DFT results

At the r²SCAN level, Sr2TiRuO6 (P4/mmm) (at the lattice parameters of Sr2HfRuO6) shows a density of states within about 0.2 eV of the Fermi level of 0.183 states/eV per atom, a spin polarisation near the Fermi level of -97.25 % and a largest spin moment on one atom of 1.461 μB.
At the PBEsol level, Si3Ge5 (P3m1) shows a density of 4.265 g/cm³, a mean distance to the nearest neighbour of 2.407 Å, a lattice constant a of 3.942 Å, a lattice constant c of 12.94 Å and a mean distance from the Si site to its 4 nearest neighbours of 2.402 Å.
At the PBEsol level, LuScTaNbO8 (P2) (+4.5% biaxial strain in the (010) plane, other dimensions held) shows a hole mass (harmonic mean over directions) of 1.931 m_e, an energy relative to the unstrained cell of 57.19 meV/atom and a mean in-plane stress, positive in tension of 16.04 GPa.
According to PBEsol, Ga2AlP3 (P3m1) (on the lattice of In2AlP3) has a mean distance to the nearest neighbour of 2.484 Å and a mean distance from the Ga site to its 4 nearest neighbours of 2.487 Å.
At the GLLB-SC level, Ge3Si3N8 (R3) shows a mean electron mass of 0.34 m_e.
At the r²SCAN level, WMoN (R3m) shows a density of states within about 0.2 eV of the Fermi level of 0.522 states/eV per atom and a mean Fermi velocity of 4.008 10⁵ m/s.
According to PBEsol, SiGe (P3m1) (+1% biaxial strain in the (10-10) plane) (remark: doubtful: the gap is so narrow that the bands may be inverted) has a hole mass (harmonic mean over directions) of 0.110 m_e.
At the HSE06@PBE level, GeSiO4 (C2) shows a calculated band gap of 6.3 eV.